hafnium aluminum germanide (Hf4AlGe) (I422) by TPSS (remark: doubtful: it includes the strain energy of another functional's geometry) → energy of mixing from Hf2Ge and Hf2Al in the I4/mcm structure -19.63 meV/atom
hafnium aluminum germanide (Hf8AlGe3) (P422) by TPSS (remark: doubtful: it includes the strain energy of another functional's geometry) → energy of mixing from Hf2Ge and Hf2Al in the I4/mcm structure -11.50 meV/atom